Computed values

Ca₆MgAg₂ (#71) | DFT (r2SCAN) | Ca 3d partial density of states at the Fermi level per eV per Ca atom 0.75 | Ag 4d partial density of states at the Fermi level per eV per Ag atom 0.026
Ti₅Si₂Sb₂ (#64) | DFT (r2SCAN) | Ti 3d partial density of states at the Fermi level per eV per Ti atom 0.98 | Si 3p partial density of states at the Fermi level per eV per Si atom 0.082 | Sb 5s partial density of states at the Fermi level per eV per Sb atom 0.010 | Sb 5p partial density of states at the Fermi level per eV per Sb atom 0.10
Ca₃Pd₅Ga₆ (#59) | DFT (r2SCAN) | Ca 3d partial density of states at the Fermi level per eV per Ca atom 0.37 | Pd 4d partial density of states at the Fermi level per eV per Pd atom 0.24 | Ga 4s partial density of states at the Fermi level per eV per Ga atom 0.065 | Ga 4p partial density of states at the Fermi level per eV per Ga atom 0.55
Mg3Ga12Al (P4/mmm) | DFT (r2SCAN) | Ga 4s partial density of states at the Fermi level per eV per Ga atom 0.10 | Ga 4p partial density of states at the Fermi level per eV per Ga atom 0.26 | Al 3p partial density of states at the Fermi level per eV per Al atom 0.18
Y₂Cu₃InGa₄ (#115) | DFT (r2SCAN) | Y 4d partial density of states at the Fermi level per eV per Y atom 0.60 | Cu 3d partial density of states at the Fermi level per eV per Cu atom 0.11 | In 5s partial density of states at the Fermi level per eV per In atom 0.014 | In 5p partial density of states at the Fermi level per eV per In atom 0.17 | Ga 4s partial density of states at the Fermi level per eV per Ga atom 0.034 | Ga 4p partial density of states at the Fermi level per eV per Ga atom 0.28
Ag₄GeTe₄ (#63) | r2SCAN+rVV10 | Ag 4d partial density of states at the Fermi level per eV per Ag atom 0.018 | Ge 4s partial density of states at the Fermi level per eV per Ge atom 0.016 | Ge 4p partial density of states at the Fermi level per eV per Ge atom 0.009 | Te 5s partial density of states at the Fermi level per eV per Te atom 0.002 | Te 5p partial density of states at the Fermi level per eV per Te atom 0.089
La₆IrIn₃ (#58) | DFT (r2SCAN) | La 5d partial density of states at the Fermi level per eV per La atom 0.71 | La 4f partial density of states at the Fermi level per eV per La atom 0.10 | Ir 5d partial density of states at the Fermi level per eV per Ir atom 0.18 | In 5s partial density of states at the Fermi level per eV per In atom 0.017 | In 5p partial density of states at the Fermi level per eV per In atom 0.55
Zr₂Ga (#194) | DFT (r2SCAN) | Zr 4d partial density of states at the Fermi level per eV per Zr atom 1.22 | Ga 4s partial density of states at the Fermi level per eV per Ga atom 0.026 | Ga 4p partial density of states at the Fermi level per eV per Ga atom 0.21
Cu₃Ag (#11) | DFT (r2SCAN) | Cu 3d partial density of states at the Fermi level per eV per Cu atom 0.096 | Ag 4d partial density of states at the Fermi level per eV per Ag atom 0.049
Hf₃VSe₈ (#166) | r2SCAN+rVV10 | Hf 5d partial density of states at the Fermi level per eV per Hf atom 0.058 | V 3d partial density of states at the Fermi level per eV per V atom 1.12 | Se 4p partial density of states at the Fermi level per eV per Se atom 0.22
Sr₂CaPd₄Ga₃ (#115) | DFT (r2SCAN) | Sr 4d partial density of states at the Fermi level per eV per Sr atom 0.43 | Ca 3d partial density of states at the Fermi level per eV per Ca atom 0.36 | Pd 4d partial density of states at the Fermi level per eV per Pd atom 0.24 | Ga 4s partial density of states at the Fermi level per eV per Ga atom 0.062 | Ga 4p partial density of states at the Fermi level per eV per Ga atom 0.75
YMnGa₄ (#51) | DFT (r2SCAN) | Y 4d partial density of states at the Fermi level per eV per Y atom 0.38 | Mn 3d partial density of states at the Fermi level per eV per Mn atom 0.72 | Ga 4s partial density of states at the Fermi level per eV per Ga atom 0.041 | Ga 4p partial density of states at the Fermi level per eV per Ga atom 0.18
Cu₂AgSn (#225) | DFT (r2SCAN) | Cu 3d partial density of states at the Fermi level per eV per Cu atom 0.067 | Ag 4d partial density of states at the Fermi level per eV per Ag atom 0.045 | Sn 5s partial density of states at the Fermi level per eV per Sn atom 0.066 | Sn 5p partial density of states at the Fermi level per eV per Sn atom 0.40
HfTi₂C (#166) | DFT (r2SCAN) | Hf 5d partial density of states at the Fermi level per eV per Hf atom 0.97 | Ti 3d partial density of states at the Fermi level per eV per Ti atom 0.75 | C 2p partial density of states at the Fermi level per eV per C atom 0.080
IrGa₃ (#44) | DFT (r2SCAN) | Ir 5d partial density of states at the Fermi level per eV per Ir atom 0.18 | Ga 4s partial density of states at the Fermi level per eV per Ga atom 0.014 | Ga 4p partial density of states at the Fermi level per eV per Ga atom 0.068
Rh₄CuAl₅ (#123) | DFT (r2SCAN) | Rh 4d partial density of states at the Fermi level per eV per Rh atom 0.29 | Cu 3d partial density of states at the Fermi level per eV per Cu atom 0.054 | Al 3p partial density of states at the Fermi level per eV per Al atom 0.13